First-principles data

At the DFT-r2SCAN level, an excess oxygen atom in a-Ru$_{50}$Ti$_{50}$ (averaged over supercells, rate-determining saddle of the easiest path percolating through the periodic cell) (remark: a learned potential made the glass) shows a nearest-neighbour distance of O of 1.95 angstrom and a coordination of O of 4.7.